Calculated properties

According to the study of a defect in HSE06 (with r²SCAN+rVV10's lattice and size correction), interstitial H in W(N3)6 (P-3) has an E_A − E_VBM of the defect (HSE06) of 2.76 eV, a HSE06 energy separation between the deepest defect level and the nearest band edge of 0.92 eV, a depth of the hydrogen interstitial donor level below the conduction band edge, from HSE06 of 0.92 eV and a H⁺ interstitial formation energy at the valence band edge with respect to gas-phase H2 (HSE06 hybrid functional) of -1.20 eV.
At the r²SCAN+D4 level, zirconium tritelluride (P2_1/m, no. 11) shows a mass density of 6.58 g/cm^3, an energy relative to competing phases of -10 meV per atom and a total DOS at the Fermi energy of 0.30 per eV per atom. In experiments on it, the density is 6970 kg/m³.
According to DFT-r2SCAN, Er20Ru5RhPt54 (I4) has an energy relative to competing phases of 49 meV per atom and a total DOS at the Fermi energy of 0.66 per eV per atom.
At the DFT-PBEsol level, Mo2GaN (P63/mmc) shows a mass density of 9.16 g/cm^3, an energy relative to competing phases of 142 meV per atom and a total DOS at the Fermi energy of 0.80 per eV per atom.
According to DFT-r2SCAN, the (111) facet of nickel has a WF of 4.88 eV. In the lab, it shows a work function of 5.35 eV (fcc, single crystal, (111) face, photoemission).
According to DFT-r2SCAN, SrNd2O4 (Pnma, no. 62) has a heat of formation of -3.41 eV per atom.
At the DFT-r2SCAN level, the (10-14) surface of ScHfN2 (R-3m) shows a surface energy σ of 1.55 J/m².
At the r²SCAN+rVV10 level, Na5TaWSe8 (C2) shows a heat of formation of -0.96 eV per atom.
According to DFT-r2SCAN, TiNiZn2 (Fm-3m, no. 225) has a theoretical VBM–CBM gap of 0.00 eV.
At the a search for hops corrected in HSE06 (with a learned potential, which alone relaxed some or all structures) level, GdLuO3 (Pnma, no. 62) shows a lowest barrier to long-range interstitial H migration with the HSE06 hybrid functional of 0.56 eV.
According to learned potential, on a structure that it relaxed and DFT didn't, the (11-20) facet of MgAlSbTe (P3m1, no. 156) (slab: large) has a H adsorption energy from a machine-learned potential (geometry optimized with that potential, not DFT) of 0.55 eV, a MLIP adsorption energy of NH3 at the MLIP-relaxed geometry, without DFT relaxation of -1.47 eV and an adsorption energy difference (H minus NH3) from a machine-learning interatomic potential at its own optimized geometry without DFT reoptimization of 2.02 eV.
According to DFT-r2SCAN, TiTaMo4 (P4/mmm, no. 123) has an average vacancy-set energy of 3.78 eV.
According to DFT-r2SCAN, the (010) surface of coesite (SiO2) (C2/c) has a surface energy σ of 1.72 J/m². Measurements on SiO2 (amorphous) find a mean surface energy of 0.26 J/m² (296 K, total surface energy, anhydrous, heat of solution).
At the DFT-r2SCAN level, dineodymium triselenide (Fddd, no. 70) shows an average volume per atom of 32.6 Å^3/atom.
At the r²SCAN+rVV10 level, Zn2Be8Se7S3 (P1) shows a minimum CB to CB+1 separation ΔE_min around the CBM of 0.10 eV, an electron effective mass in the lightest direction of 0.31 m_0, a largest principal value of the conduction-band effective mass tensor of 0.49 m_0, an interband spacing to the next-higher band at the electron band edge of 0.11 eV, a smallest energy separation to the next band among states near the valence band maximum of 0.00 eV and a hole effective mass in the lightest direction of 0.36 m_0.
At the HSE06, as a correction to r²SCAN+rVV10 level, the (21-31) facet of α-zinc orthosilicate (remark: about 0.6 eV more on a face of like energy) shows an E_vac − E_VBM (HSE06) of 8.18 eV and a depth of the HSE06 conduction band edge below the vacuum level at the most stable surface of 3.30 eV.
At the DFT-r2SCAN level, Ag4Zn4Sn3O12 (R3m, no. 160) shows a compression modulus of 124 GPa.
At the r²SCAN+U level, Ni31MnO32 (Pmmm, no. 47) shows a compression modulus of 211 GPa.
According to r²SCAN+rVV10, CsY18N18 (P4/mmm, no. 123) has a mass density of 5.27 g/cm^3, an energy relative to competing phases of 88 meV per atom, an atomisation energy per atom of 6.36 eV per atom and a total DOS at the Fermi energy of 0.08 per eV per atom.
At the r²SCAN+rVV10 level, the (111) facet of Zr15Ag2Hg2Sn (P4_2/m, no. 84) shows a surface energy σ of 2.06 J/m².
At the DFT-r2SCAN level, PtAg3 (P6_3/mmc, no. 194) shows an average volume per atom of 16.7 Å^3/atom.
According to DFT-HSE06, BaSb2O6 (P-31m) has a theoretical E_g^dir of 4.94 eV and a theoretical SOC-corrected band gap of 4.83 eV.
According to DFT-r2SCAN, LaCoGe3 (I4mm, no. 107) has a heat of formation of -0.57 eV per atom.
According to DFT-r2SCAN, ordered In0.25Al0.75Sb (I-42m, no. 121) has a mass density of 4.61 g/cm^3, an energy relative to competing phases of 3 meV per atom and an atomisation energy per atom of 3.18 eV per atom.
According to DFT-PBEsol, the (001) facet of Hf2Sb (I4/mmm, no. 139) has a surface energy σ of 1.35 J/m².
According to DFT-r2SCAN, ZnBe2O3 (Cmc2_1, no. 36) has an average volume per atom of 8.2 Å^3/atom.
According to DFT-r2SCAN, NdSm2Ta3O12 (P2_1/c, no. 14) has a mass density of 8.35 g/cm^3 and an energy relative to competing phases of 17 meV per atom.
According to r²SCAN+rVV10, SrBe4SnO7 (P63mc) has a mass density of 4.97 g/cm^3, an energy relative to competing phases of -33 meV per atom and an atomisation energy per atom of 6.03 eV per atom.
At the DFT-r2SCAN level, LaAc2V2N6 (C2/m, no. 12) shows a heat of formation of -1.45 eV per atom.
According to DFT-r2SCAN, Pt4Bi3Sb5 (P-1) has a shear elastic modulus of 53 GPa and a tensile modulus of 136 GPa.
According to DFT-r2SCAN, Zr5HgC4 (P-3m1) has a magnetization M of 0.00 μB/atom.
At the RPBE level, the (010) facet of Sc3ZrP4 (Cmmm, no. 65) (remark: on the ScP side of (010), O next to Sc, H to P and Sc) shows a RPBE energy barrier for dissociative chemisorption of H2O(g) of 0.36 eV, an activation barrier E_a for H2O(ads) dissociation calculated with the RPBE functional of 0.80 eV and a H2O dissociation TS energy (RPBE) of 0.36 eV.